Crystal	Symmetry	Theory	Formation energy per atom [eV atom⁻¹]
IrPd$_3$	I4/mmm	PET-MAD-S 1.6 (machine-learned potential)	0.13
Al$_6$BP$_7$	R3m	PET-OMat-S (machine-learned potential)	-0.47
Mg$_2$HgZnS$_4$	R3m	r²SCAN	-1.12
Ti2NbZn	I4/mmm	GGA-PBEsol	-0.08
HfAuCuZn	F-43m	rMS-RPBEl	-0.37
CuSbSe	Pnma	GGA-PBEsol	-0.08
Cd$_2$HgSSe$_2$	P1	GGA-PBEsol	-0.46
AgInS2	Pmn21	GGA-PBEsol	-0.37